monoclinic V₅S₈ in C2/m; r2SCAN meta-GGA (remark: without scattering by spins); κ_lat along the a axis at room temperature from the phonon Boltzmann equation in r2SCAN: 5.09 W/m-K; b-axis lattice thermal conductivity at room temperature from the Boltzmann transport equation with r2SCAN: 7.12 W/m-K; c-axis phonon thermal conductivity κ_ph at room temperature (Boltzmann transport equation, r²SCAN meta-GGA): 6.03 W/m-K; lattice contribution to the thermal conductivity at room temperature (directional average, single isotope per element, r2SCAN + BTE): 6.65 W/m-K; lattice contribution to the thermal conductivity at room temperature, maximized over direction (Boltzmann equation, r2SCAN functional): 7.72 W/m-K
rhombohedral ordered Ga₀.₅Al₀.₅Sb in R3m; r²SCAN+rVV10; κ_lat along the a axis at room temperature from the phonon Boltzmann equation in r2SCAN: 41.18 W/m-K; b-axis lattice thermal conductivity at room temperature from the Boltzmann transport equation with r2SCAN: 41.18 W/m-K; c-axis phonon thermal conductivity κ_ph at room temperature (Boltzmann transport equation, r²SCAN meta-GGA): 38.12 W/m-K; phonon MFP at 50% of cumulative κ_L at room temperature from the Boltzmann transport equation with r2SCAN: 821.7 nm; lattice contribution to the thermal conductivity at room temperature (directional average, single isotope per element, r2SCAN + BTE): 41.03 W/m-K; 4-phonon to total scattering rate ratio for heat-carrying modes (phonon BTE, r2SCAN, 300 K): 19.0 %
YGa3N4 in Cm; r2SCAN meta-GGA; κ_lat along the a axis at room temperature from the phonon Boltzmann equation in r2SCAN: 20.87 W/m-K; b-axis lattice thermal conductivity at room temperature from the Boltzmann transport equation with r2SCAN: 35.27 W/m-K; c-axis phonon thermal conductivity κ_ph at room temperature (Boltzmann transport equation, r²SCAN meta-GGA): 17.87 W/m-K; phonon MFP at 50% of cumulative κ_L at room temperature from the Boltzmann transport equation with r2SCAN: 54.9 nm; lattice contribution to the thermal conductivity at room temperature (directional average, single isotope per element, r2SCAN + BTE): 24.72 W/m-K; 4-phonon to total scattering rate ratio for heat-carrying modes (phonon BTE, r2SCAN, 300 K): 3.0 %
triclinic SiAsS in P1̄; r²SCAN+rVV10; κ_lat along the a axis at room temperature from the phonon Boltzmann equation in r2SCAN: 7.33 W/m-K; b-axis lattice thermal conductivity at room temperature from the Boltzmann transport equation with r2SCAN: 19.61 W/m-K; c-axis phonon thermal conductivity κ_ph at room temperature (Boltzmann transport equation, r²SCAN meta-GGA): 4.49 W/m-K; phonon MFP at 50% of cumulative κ_L at room temperature from the Boltzmann transport equation with r2SCAN: 63.4 nm; lattice contribution to the thermal conductivity at room temperature (directional average, single isotope per element, r2SCAN + BTE): 9.54 W/m-K; 4-phonon to total scattering rate ratio for heat-carrying modes (phonon BTE, r2SCAN, 300 K): 10.3 %
tetragonal Ag₂BeSnSe₄ in I4̄2m; r²SCAN+rVV10; κ_lat along the a axis at room temperature from the phonon Boltzmann equation in r2SCAN: 1.07 W/m-K; b-axis lattice thermal conductivity at room temperature from the Boltzmann transport equation with r2SCAN: 1.07 W/m-K; c-axis phonon thermal conductivity κ_ph at room temperature (Boltzmann transport equation, r²SCAN meta-GGA): 0.66 W/m-K; phonon MFP at 50% of cumulative κ_L at room temperature from the Boltzmann transport equation with r2SCAN: 6.6 nm; lattice contribution to the thermal conductivity at room temperature (directional average, single isotope per element, r2SCAN + BTE): 0.94 W/m-K; 4-phonon to total scattering rate ratio for heat-carrying modes (phonon BTE, r2SCAN, 300 K): 29.0 %
wurtzite-derived Zn₂PN₃; r2SCAN meta-GGA; κ_lat along the a axis at room temperature from the phonon Boltzmann equation in r2SCAN: 29.54 W/m-K; b-axis lattice thermal conductivity at room temperature from the Boltzmann transport equation with r2SCAN: 26.75 W/m-K; c-axis phonon thermal conductivity κ_ph at room temperature (Boltzmann transport equation, r²SCAN meta-GGA): 33.59 W/m-K; phonon MFP at 50% of cumulative κ_L at room temperature from the Boltzmann transport equation with r2SCAN: 327.9 nm; lattice contribution to the thermal conductivity at room temperature (directional average, single isotope per element, r2SCAN + BTE): 31.36 W/m-K; 4-phonon to total scattering rate ratio for heat-carrying modes (phonon BTE, r2SCAN, 300 K): 5.5 %
CsLaTe2 in R-3m; r²SCAN+rVV10; κ_lat along the a axis at room temperature from the phonon Boltzmann equation in r2SCAN: 2.08 W/m-K; b-axis lattice thermal conductivity at room temperature from the Boltzmann transport equation with r2SCAN: 2.08 W/m-K; c-axis phonon thermal conductivity κ_ph at room temperature (Boltzmann transport equation, r²SCAN meta-GGA): 1.68 W/m-K; phonon MFP at 50% of cumulative κ_L at room temperature from the Boltzmann transport equation with r2SCAN: 16.0 nm; lattice contribution to the thermal conductivity at room temperature (directional average, single isotope per element, r2SCAN + BTE): 1.96 W/m-K; 4-phonon to total scattering rate ratio for heat-carrying modes (phonon BTE, r2SCAN, 300 K): 10.2 %
alpha-CaZn₂(PO₄)₂; r2SCAN meta-GGA; κ_lat along the a axis at room temperature from the phonon Boltzmann equation in r2SCAN: 2.56 W/m-K; b-axis lattice thermal conductivity at room temperature from the Boltzmann transport equation with r2SCAN: 1.97 W/m-K; c-axis phonon thermal conductivity κ_ph at room temperature (Boltzmann transport equation, r²SCAN meta-GGA): 2.09 W/m-K; phonon MFP at 50% of cumulative κ_L at room temperature from the Boltzmann transport equation with r2SCAN: 33.0 nm; lattice contribution to the thermal conductivity at room temperature (directional average, single isotope per element, r2SCAN + BTE): 2.15 W/m-K; 4-phonon to total scattering rate ratio for heat-carrying modes (phonon BTE, r2SCAN, 300 K): 19.7 %
CdZn3O4 in P3m1; r2SCAN meta-GGA; κ_lat along the a axis at room temperature from the phonon Boltzmann equation in r2SCAN: 15.49 W/m-K; b-axis lattice thermal conductivity at room temperature from the Boltzmann transport equation with r2SCAN: 15.49 W/m-K; c-axis phonon thermal conductivity κ_ph at room temperature (Boltzmann transport equation, r²SCAN meta-GGA): 6.96 W/m-K; phonon MFP at 50% of cumulative κ_L at room temperature from the Boltzmann transport equation with r2SCAN: 31.0 nm; lattice contribution to the thermal conductivity at room temperature (directional average, single isotope per element, r2SCAN + BTE): 13.42 W/m-K; 4-phonon to total scattering rate ratio for heat-carrying modes (phonon BTE, r2SCAN, 300 K): 15.0 %
MgHg4Te5 in I-4m2; r2SCAN meta-GGA (remark: without scattering by electrons); κ_lat along the a axis at room temperature from the phonon Boltzmann equation in r2SCAN: 0.79 W/m-K; b-axis lattice thermal conductivity at room temperature from the Boltzmann transport equation with r2SCAN: 0.79 W/m-K; c-axis phonon thermal conductivity κ_ph at room temperature (Boltzmann transport equation, r²SCAN meta-GGA): 0.60 W/m-K; lattice contribution to the thermal conductivity at room temperature (directional average, single isotope per element, r2SCAN + BTE): 0.73 W/m-K; lattice contribution to the thermal conductivity at room temperature, maximized over direction (Boltzmann equation, r2SCAN functional): 0.79 W/m-K
Cd5SeS4 in R3m; r2SCAN meta-GGA; κ_lat along the a axis at room temperature from the phonon Boltzmann equation in r2SCAN: 8.48 W/m-K; b-axis lattice thermal conductivity at room temperature from the Boltzmann transport equation with r2SCAN: 8.48 W/m-K; c-axis phonon thermal conductivity κ_ph at room temperature (Boltzmann transport equation, r²SCAN meta-GGA): 7.33 W/m-K; phonon MFP at 50% of cumulative κ_L at room temperature from the Boltzmann transport equation with r2SCAN: 133.0 nm; lattice contribution to the thermal conductivity at room temperature (directional average, single isotope per element, r2SCAN + BTE): 8.35 W/m-K; 4-phonon to total scattering rate ratio for heat-carrying modes (phonon BTE, r2SCAN, 300 K): 31.9 %
scheelite HfGeO₄; r²SCAN+rVV10; κ_lat along the a axis at room temperature from the phonon Boltzmann equation in r2SCAN: 14.58 W/m-K; b-axis lattice thermal conductivity at room temperature from the Boltzmann transport equation with r2SCAN: 14.58 W/m-K; c-axis phonon thermal conductivity κ_ph at room temperature (Boltzmann transport equation, r²SCAN meta-GGA): 10.55 W/m-K; phonon MFP at 50% of cumulative κ_L at room temperature from the Boltzmann transport equation with r2SCAN: 61.2 nm; lattice contribution to the thermal conductivity at room temperature (directional average, single isotope per element, r2SCAN + BTE): 13.37 W/m-K; 4-phonon to total scattering rate ratio for heat-carrying modes (phonon BTE, r2SCAN, 300 K): 2.0 %
monoclinic BiScS₃ in P2₁/m; r²SCAN+D4; κ_lat along the a axis at room temperature from the phonon Boltzmann equation in r2SCAN: 5.31 W/m-K; b-axis lattice thermal conductivity at room temperature from the Boltzmann transport equation with r2SCAN: 6.84 W/m-K; c-axis phonon thermal conductivity κ_ph at room temperature (Boltzmann transport equation, r²SCAN meta-GGA): 1.24 W/m-K; 4-phonon to total scattering rate ratio for heat-carrying modes (phonon BTE, r2SCAN, 300 K): 4.3 %; phonon MFP at 50% of cumulative κ_L at room temperature from the Boltzmann transport equation with r2SCAN: 95.7 nm; lattice contribution to the thermal conductivity at room temperature (directional average, single isotope per element, r2SCAN + BTE): 4.47 W/m-K
monoclinic RhSnS in P2₁/c; r2SCAN meta-GGA; κ_lat along the a axis at room temperature from the phonon Boltzmann equation in r2SCAN: 14.53 W/m-K; b-axis lattice thermal conductivity at room temperature from the Boltzmann transport equation with r2SCAN: 13.67 W/m-K; c-axis phonon thermal conductivity κ_ph at room temperature (Boltzmann transport equation, r²SCAN meta-GGA): 14.46 W/m-K; phonon MFP at 50% of cumulative κ_L at room temperature from the Boltzmann transport equation with r2SCAN: 127.3 nm; lattice contribution to the thermal conductivity at room temperature (directional average, single isotope per element, r2SCAN + BTE): 14.46 W/m-K; 4-phonon to total scattering rate ratio for heat-carrying modes (phonon BTE, r2SCAN, 300 K): 2.5 %
scheelite-type BaMoO4 in I41/a; r2SCAN meta-GGA; κ_lat along the a axis at room temperature from the phonon Boltzmann equation in r2SCAN: 2.75 W/m-K; b-axis lattice thermal conductivity at room temperature from the Boltzmann transport equation with r2SCAN: 2.75 W/m-K; c-axis phonon thermal conductivity κ_ph at room temperature (Boltzmann transport equation, r²SCAN meta-GGA): 2.23 W/m-K; phonon MFP at 50% of cumulative κ_L at room temperature from the Boltzmann transport equation with r2SCAN: 15.9 nm; lattice contribution to the thermal conductivity at room temperature (directional average, single isotope per element, r2SCAN + BTE): 2.60 W/m-K; 4-phonon to total scattering rate ratio for heat-carrying modes (phonon BTE, r2SCAN, 300 K): 12.3 %
tetragonal CaWO₄ in I4₁/a; r2SCAN meta-GGA; κ_lat along the a axis at room temperature from the phonon Boltzmann equation in r2SCAN: 2.92 W/m-K; b-axis lattice thermal conductivity at room temperature from the Boltzmann transport equation with r2SCAN: 2.92 W/m-K; c-axis phonon thermal conductivity κ_ph at room temperature (Boltzmann transport equation, r²SCAN meta-GGA): 2.64 W/m-K; phonon MFP at 50% of cumulative κ_L at room temperature from the Boltzmann transport equation with r2SCAN: 10.8 nm; lattice contribution to the thermal conductivity at room temperature (directional average, single isotope per element, r2SCAN + BTE): 2.84 W/m-K; 4-phonon to total scattering rate ratio for heat-carrying modes (phonon BTE, r2SCAN, 300 K): 5.3 %; vs experiment: thermal conductivity 4.6 W/(m K) (single crystal)
PbGeO3 in R-3; r²SCAN+rVV10; κ_lat along the a axis at room temperature from the phonon Boltzmann equation in r2SCAN: 15.93 W/m-K; b-axis lattice thermal conductivity at room temperature from the Boltzmann transport equation with r2SCAN: 15.93 W/m-K; c-axis phonon thermal conductivity κ_ph at room temperature (Boltzmann transport equation, r²SCAN meta-GGA): 1.98 W/m-K; phonon MFP at 50% of cumulative κ_L at room temperature from the Boltzmann transport equation with r2SCAN: 84.4 nm; lattice contribution to the thermal conductivity at room temperature (directional average, single isotope per element, r2SCAN + BTE): 11.38 W/m-K; 4-phonon to total scattering rate ratio for heat-carrying modes (phonon BTE, r2SCAN, 300 K): 2.4 %
chalcopyrite BeSnAs₂; r2SCAN meta-GGA; κ_lat along the a axis at room temperature from the phonon Boltzmann equation in r2SCAN: 26.68 W/m-K; b-axis lattice thermal conductivity at room temperature from the Boltzmann transport equation with r2SCAN: 26.68 W/m-K; c-axis phonon thermal conductivity κ_ph at room temperature (Boltzmann transport equation, r²SCAN meta-GGA): 24.04 W/m-K; phonon MFP at 50% of cumulative κ_L at room temperature from the Boltzmann transport equation with r2SCAN: 235.9 nm; lattice contribution to the thermal conductivity at room temperature (directional average, single isotope per element, r2SCAN + BTE): 27.61 W/m-K; 4-phonon to total scattering rate ratio for heat-carrying modes (phonon BTE, r2SCAN, 300 K): 7.6 %
LiZn2GaS4 in I-42m; r2SCAN meta-GGA; κ_lat along the a axis at room temperature from the phonon Boltzmann equation in r2SCAN: 15.00 W/m-K; b-axis lattice thermal conductivity at room temperature from the Boltzmann transport equation with r2SCAN: 15.00 W/m-K; c-axis phonon thermal conductivity κ_ph at room temperature (Boltzmann transport equation, r²SCAN meta-GGA): 16.37 W/m-K; phonon MFP at 50% of cumulative κ_L at room temperature from the Boltzmann transport equation with r2SCAN: 204.4 nm; lattice contribution to the thermal conductivity at room temperature (directional average, single isotope per element, r2SCAN + BTE): 16.03 W/m-K; 4-phonon to total scattering rate ratio for heat-carrying modes (phonon BTE, r2SCAN, 300 K): 10.2 %
orthorhombic PdGeS in Pca2₁; r2SCAN meta-GGA; κ_lat along the a axis at room temperature from the phonon Boltzmann equation in r2SCAN: 17.91 W/m-K; b-axis lattice thermal conductivity at room temperature from the Boltzmann transport equation with r2SCAN: 14.74 W/m-K; c-axis phonon thermal conductivity κ_ph at room temperature (Boltzmann transport equation, r²SCAN meta-GGA): 19.45 W/m-K; phonon MFP at 50% of cumulative κ_L at room temperature from the Boltzmann transport equation with r2SCAN: 122.7 nm; lattice contribution to the thermal conductivity at room temperature (directional average, single isotope per element, r2SCAN + BTE): 18.29 W/m-K; 4-phonon to total scattering rate ratio for heat-carrying modes (phonon BTE, r2SCAN, 300 K): 3.0 %
Sm2TlTe in Cmcm; r2SCAN meta-GGA (remark: without scattering by electrons; metallic, and in good metals electrons carry most of the heat; the lattice part leaves out scattering by electrons, so may be too high); κ_lat along the a axis at room temperature from the phonon Boltzmann equation in r2SCAN: 7.49 W/m-K; b-axis lattice thermal conductivity at room temperature from the Boltzmann transport equation with r2SCAN: 3.34 W/m-K; c-axis phonon thermal conductivity κ_ph at room temperature (Boltzmann transport equation, r²SCAN meta-GGA): 7.13 W/m-K; lattice contribution to the thermal conductivity at room temperature (directional average, single isotope per element, r2SCAN + BTE): 6.12 W/m-K; lattice contribution to the thermal conductivity at room temperature, maximized over direction (Boltzmann equation, r2SCAN functional): 7.49 W/m-K
triclinic Na₄GeO₄ in P1̄; r2SCAN meta-GGA; κ_lat along the a axis at room temperature from the phonon Boltzmann equation in r2SCAN: 3.37 W/m-K; b-axis lattice thermal conductivity at room temperature from the Boltzmann transport equation with r2SCAN: 3.46 W/m-K; c-axis phonon thermal conductivity κ_ph at room temperature (Boltzmann transport equation, r²SCAN meta-GGA): 3.49 W/m-K; phonon MFP at 50% of cumulative κ_L at room temperature from the Boltzmann transport equation with r2SCAN: 18.5 nm; lattice contribution to the thermal conductivity at room temperature (directional average, single isotope per element, r2SCAN + BTE): 3.42 W/m-K; 4-phonon to total scattering rate ratio for heat-carrying modes (phonon BTE, r2SCAN, 300 K): 7.7 %
HfSeS in P3m1; r²SCAN+D4; κ_lat along the a axis at room temperature from the phonon Boltzmann equation in r2SCAN: 14.41 W/m-K; b-axis lattice thermal conductivity at room temperature from the Boltzmann transport equation with r2SCAN: 14.41 W/m-K; c-axis phonon thermal conductivity κ_ph at room temperature (Boltzmann transport equation, r²SCAN meta-GGA): 1.70 W/m-K; 4-phonon to total scattering rate ratio for heat-carrying modes (phonon BTE, r2SCAN, 300 K): 7.2 %; phonon MFP at 50% of cumulative κ_L at room temperature from the Boltzmann transport equation with r2SCAN: 70.5 nm; lattice contribution to the thermal conductivity at room temperature (directional average, single isotope per element, r2SCAN + BTE): 10.25 W/m-K
rhombohedral Th₃N₄ in R3̄m; r2SCAN meta-GGA; κ_lat along the a axis at room temperature from the phonon Boltzmann equation in r2SCAN: 5.92 W/m-K; b-axis lattice thermal conductivity at room temperature from the Boltzmann transport equation with r2SCAN: 5.92 W/m-K; c-axis phonon thermal conductivity κ_ph at room temperature (Boltzmann transport equation, r²SCAN meta-GGA): 4.55 W/m-K; phonon MFP at 50% of cumulative κ_L at room temperature from the Boltzmann transport equation with r2SCAN: 27.5 nm; lattice contribution to the thermal conductivity at room temperature (directional average, single isotope per element, r2SCAN + BTE): 5.47 W/m-K; 4-phonon to total scattering rate ratio for heat-carrying modes (phonon BTE, r2SCAN, 300 K): 9.8 %